1. bare W(110), reaction HfCp(NMe2)3 → C11H22HfN3* + H* (by C-H scission; HfCp(NMe2)3 = (cyclopentadienyl)tris(dimethylamido)hafnium) at a full inhibitor layer of trimethoxy(phenyl)silane (bound by SiPh(OMe)3 → SiC9H13O3* + ½ H2; 1.3 per nm²), 1.48 nm² cell, gas at 10 Pa: transition-state theory on r2SCAN+rVV10 (remark: not checked against measurements; other bonds change too; with estimated vibrations) common logarithm of the rate coefficient for the reverse process (per second) at 250 °C -1.6